Calculated properties

Formula, Symmetry, Case, Method, Remark, Result
NbRh2Al, -, "(110) film, thickness ≈ 8 Å, Cd substituted for the outermost Al", DFT (r2SCAN), -, E_vac − EF 4.50 eV
OsBiSe, P21/c, "(010) facet, 6.4 Å thin film", SevenNet-l3i5 (machine-learned potential), -, γ_surf 0.68 J m⁻²
InGa5As3Sb3, Pm, "neutral indium on the arsenic site (site 3 of 3), 24-site supercell, all Δμ = 0 relative to the elemental phases", SevenNet-0 (machine-learned potential), -, energy of formation 1.17 eV
BaMnF6, R-3m, -, DFT (PBEsol), -, net spin moment 0.38 Bohr magnetons per atom
TiAg4Al, Cmmm, -, DFT (r2SCAN), -, density 8.482 g/cm³; average nearest-neighbor distance 2.768 Å; lattice constant a 4.699 Å; unit-cell parameter b 8.986 Å; lattice constant c 4.695 Å; average distance from Ag to its 14 nearest neighbors 2.971 Å
NbPt3, I4/mmm, "neutral platinum-site vacancy (site 1 of 2), 36-atom host supercell", DFT (r2SCAN), -, average displacement of first-nearest-neighbor atoms away from the defect site -0.050 Å; largest displacement of a host atom 0.054 Å
Ti2Rh2AsP, P-4m2, -, DFT-LDA, -, VRH shear modulus G 63.76 GPa; Young's modulus (Voigt–Reuss–Hill average) 172.1 GPa; ν (Hill average) 0.350; polycrystalline longitudinal sound velocity 6.181 km/s; polycrystalline transverse sound velocity 2.973 km/s; Debye temperature ΘD from the average sound velocity 398.0 K
Heusler FeCo2Ge, -, "chromium replacing cobalt, 1/16 substitution", MACE-MPA-0 (machine-learned potential), -, substitutional energy 0.55 eV
KNa4I5, I4/mmm, "(100) facet, 9.3 Å thin film", MS-PBEl, -, conduction band minimum below the vacuum level 1.67 eV
TaW2Mo2Si10, I4/mmm, -, revTPSS, -, ΔHf -0.58 eV atom⁻¹
Mg2ZnCoF8, P-1, -, DFT-LDA, -, maximum spin magnetic moment on a single atom 2.536 μB
Ba2Sb2O7, Cmcm, -, MACE-MPA-0 (machine-learned potential), -, ΔHf -2.11 eV atom⁻¹
MgCdZn8Te10, P1, "neutral Zn-on-Te antisite (site 8 of 10), 40-atom cell, from the pure elements", MACE-MPA-0+D3(BJ) (machine-learned potential), -, energy of formation 2.93 eV
Zr4ZnO2, P21/m, "neutral zinc-site vacancy, 28-site supercell, all Δμ = 0 relative to the elemental phases", DFT-LDA, doubtful: it includes the strain energy of another functional's geometry, energy of formation 1.92 eV
HfAgGe2, P4/nmm, -, r2SCAN+D3(BJ)-ATM, -, electronic DOS in a window of about ±0.4 eV centered on the Fermi energy 0.366 states/eV per atom
P2S3, Pmn21, "sheet, number of layers: 3", r2SCAN+D3(BJ), -, cleavage energy 0.22 J m⁻²
MgCdZn5O7, R3m, "neutral O vacancy (site 2 of 7), 42-atom cell, from the pure elements", MACE-MPA-0 (machine-learned potential), -, energy of formation 4.34 eV
rock-salt NiO, -, "gold replacing nickel, dopant: Au, 3.7%", hybrid DFT (HSE06), not the ground state, theoretical energy gap between occupied and unoccupied states 0.000 eV; total spin magnetic moment of the cell 51 μB; maximum spin magnetic moment on a single atom 1.744 μB
β-AgGaO2, -, "zinc replacing gallium, 1/8 substitution", AM05, doubtful: it includes the strain energy of another functional's geometry, substitutional energy 2.30 eV
Ti3RuPd4, P4/mmm, "Au substituting for Pd (next to 8 Pd, 1 Ru and 5 Ti), 1 in 16", r2SCAN+SOC, -, electronic DOS in a window of about ±0.4 eV centered on the Fermi energy 0.499 states/eV per atom
Ba4C4BrCl, C2, -, hybrid DFT (HSE06), doubtful: it includes the strain energy of another functional's geometry, formation energy referenced to the C2/c phases of Ba2C2Br and Ba2C2Cl 1.812 meV atom⁻¹
HgSe, Pnma, "sheet, 1 layer", rVV10, -, cleavage energy 0.49 J m⁻²
HfNb5C3N3, P3m1, "lead replacing hafnium, 1/4 substitution", DFT (r2SCAN), -, electronic DOS in a window of about ±0.4 eV centered on the Fermi energy 0.319 states/eV per atom
VSn2Se6, R-3, -, rVV10, not the ground state; doubtful, volume 24.9 Å^3/atom